First-principles data

Q: What does r2SCAN give for H at the Σ3 (111)[1-10] symmetric tilt grain boundary in bcc Ta (most stable interstitial site, one solute atom per 0.76 nm²) (remark: this method missed its lab check)?
A: The segregation energy relative to an interstitial site in bulk Ta (negative = favorable segregation) is -0.06 eV.